DFT results

hydroxylated (-111) surface of monoclinic ZrO2 with 4.5 bridging OH groups per nm², surface Zr atom (bonded to 6 O, and to O of the adsorbate; 1.5 Å below the adsorbate-free surface's top heavy atom; one of 2 alike) beside reacted hexafluoroacetylacetone (enol) (split into C5HF6O2 (on Zr) and H (on O)), θ = 0.75 nm⁻² by r2SCAN on r2SCAN+rVV10 geometries (remark: other products may be lower) -> Bader atomic charge q(Zr) in the electronic ground state 2.67 e, Zr Bader charge (core-hole state, incl. hole charge) 2.72 e, peak-to-peak variation of the initial-state zirconium 3d5/2 shift among like atoms 0.09 eV